At the HSE06, as a correction to r2SCAN+rVV10 level, the (100) surface of K6HgCl8 in Fm-3m shows an E<sub>vac</sub> − E<sub>VBM</sub> (HSE06) of 6.84 eV and an electron affinity χ calculated with HSE06 of 2.70 eV.
At the HSE06, as a correction to r2SCAN+rVV10 level, the (001) surface of Bi2AsS2 in P-1 shows an E<sub>vac</sub> − E<sub>VBM</sub> (HSE06) of 6.07 eV and a HSE06 electron affinity of the most stable surface of 5.05 eV.
According to HSE06, as a correction to r2SCAN+rVV10, the monoclinic TbIBr<sub>2</sub>(001) surface in C2/m, no. 12 (remark: 4f levels left out) has an E<sub>vac</sub> − E<sub>VBM</sub> (HSE06) of 7.51 eV and an electron affinity χ calculated with HSE06 of 3.41 eV.
At the HSE06, as a correction to r2SCAN+rVV10 level, the (110) surface of MgTe in F-43m (atoms: as cut, against: water) shows an E<sub>vac</sub> − E<sub>VBM</sub> (HSE06) of 5.50 eV and an electron affinity χ calculated with HSE06 of 2.17 eV.
At the HSE06, as a correction to r2SCAN+rVV10 level, the (010) surface of orthorhombic Li<sub>3</sub>SbS<sub>4</sub> (lithium thioantimonate) in Pmn2<sub>1</sub>, no. 31 (atoms: as cut) shows an E<sub>vac</sub> − E<sub>VBM</sub> (HSE06) of 6.41 eV and an electron affinity χ calculated with HSE06 of 3.07 eV.
At the HSE06, as a correction to r2SCAN+rVV10 level, the (111) surface of monoclinic HgWO<sub>4</sub> (mercury(II) tungstate) in C2/c, no. 15 shows an E<sub>vac</sub> − E<sub>VBM</sub> (HSE06) of 8.15 eV and an electron affinity χ calculated with HSE06 of 4.51 eV.
At the HSE06, as a correction to r2SCAN+rVV10 level, the tetragonal mercury cadmium zinc telluride Hg<sub>2</sub>Cd<sub>2</sub>ZnTe<sub>5</sub>(001) surface in I-4m2, no. 119 shows an E<sub>vac</sub> − E<sub>VBM</sub> (HSE06) of 5.11 eV and a HSE06 electron affinity of the most stable surface of 4.13 eV.
At the HSE06, as a correction to r2SCAN+rVV10 level, the (010) surface of CaYO2(O2) in Cm shows an E<sub>vac</sub> − E<sub>VBM</sub> (HSE06) of 6.06 eV and a HSE06 electron affinity of the most stable surface of 4.01 eV.